a free-standing (010) film of 6 cation layers cut from non-polar orthorhombic (Pbcn) Hf0.5Zr0.5O2, indexed on a 4.9 × 5.7 × 5.2 Å cell, Hf and Zr in alternate planes, with 1 H2O taken up on each face per 26 Å² cell by one-shot HSE06 on r²SCAN+rVV10 orbitals and geometries (remark: not checked against measurements; the bare film is only metastable; it may have no barrier to the lower form; sensitive to the arrangement of H; only metastable) => IP − IP_bare (each from the bulk valence band edge and averaged over both faces) -0.59 eV